Formula, Symmetry, Case, Theory, Remark, Result, measured
Al₂Mo₃NbC₂, No. 156, "substitutional silicon impurity at the aluminum site (next to 6 Al, 3 Mo and 3 Nb), 1 in 8", r2SCAN-L, -, electronic density of states near the Fermi level (within about 0.4 eV) 0.555 states/eV per atom, -
Ni₄TiMg, No. 216, "substitutional cobalt impurity at the nickel site, 1 in 16", optB88-vdW, -, electronic density of states near the Fermi level (within about 0.4 eV) 0.857 states/eV per atom, -
In₅Rh₂, No. 12, "(1 1 0)-oriented surface, 11.1 Å film", r2SCAN, -, electronic density of states near the Fermi level (within about 0.2 eV) 0.433 states/eV per atom, -
Ti2V3Si4, P21/c, "(010) surface, 6.4 Å film", LDA, -, electronic density of states near the Fermi level (within about 0.2 eV) 0.922 states/eV per atom, -
MgRh2PdB, P2/m, "Li substituting for Pd, 1 in 6", HSE12s, -, electronic density of states near the Fermi level (within about 0.4 eV) 0.524 states/eV per atom, -
BaPt3Cu2, P6/mmm, "Rb substituting for Ba, 1 in 6", PBEsol, -, electronic density of states near the Fermi level (within about 0.4 eV) 0.556 states/eV per atom, -
Mn2IrCo2PdGa2, P-4m2, -, r2SCAN, -, unit-cell edge length a 4.209 Å; lattice parameter c 5.909 Å; volumetric mass density 10.56 g/cm3; mean NN distance 2.566 Å; mean interatomic distance between palladium and its 8 nearest neighbouring atoms 2.579 Å, -
SnTiZn₂O₆, No. 146, -, RPA@r2SCAN, doubtful: it includes the strain energy of another functional's geometry, E_form -2.20 eV atom⁻¹, -
Hf3S5Te, P31m, -, r2SCAN+D3(BJ), -, calculated Eg 1.09 eV, -
MnFe₂GeN, No. 140, "(1 0 0)-oriented surface, 7.7 Å film", PBEsol, not the ground state; doubtful, electronic density of states near the Fermi level (within about 0.2 eV) 0.849 states/eV per atom; electron spin polarization in an energy window around EF -27.86 %; max. atomic spin moment ms 1.847 Bohr magnetons, -
TiNi, No. 11, "(1 0 0)-oriented surface, 8.4 Å film", MGGAC, -, calculated Eg 0.00 eV, "bulk TiNi (martensite, P21/m): band gap = 0 eV (metallic, no gap)"
VTi₄Ge₃, No. 140, -, PET-OMAD-S (machine-learned potential), -, isotropic shear modulus μ (Hill approximation) 69.00 GPa; Young's modulus (Voigt–Reuss–Hill average) 177.9 GPa; elastic stiffness coefficient c11 268.4 GPa; elastic stiffness coefficient c12 102.8 GPa; elastic stiffness coefficient c13 68.77 GPa; elastic stiffness coefficient c33 251.8 GPa, -
AlTa, No. 141, "(1 0 0)-oriented surface, 9.8 Å film", HSE03, -, electronic density of states near the Fermi level (within about 0.2 eV) 0.596 states/eV per atom, -
CaAgSb, Pnma, "(010) surface, 4.6 Å film", PBEsol, -, mean NN distance 2.824 Å; distance between the top and bottom atomic planes of the slab 2.487 Å; minimum atomic pair distance r_min 2.800 Å, -
SnInZn, No. 216, -, r2SCAN, doubtful, electronic density of states near the Fermi level (within about 0.2 eV) 0.461 states/eV per atom; ⟨vF⟩ 11.58 10⁵ m/s, -
SnTa₄C₂P, No. 187, "(112̄0)-oriented surface, 8.1 Å film", vdW-DF2, doubtful: it includes the strain energy of another functional's geometry, surface energy 1.75 J/m^2, -